Simulation summary

Compound  Symmetry  Case  Functional  Electronic density of states near the Fermi level (within about 0.4 eV) [states/eV per atom]
Pt2S2SeTe  P2_1/m  at a pressure of 1 GPa  r²SCAN+D3(BJ)  0.222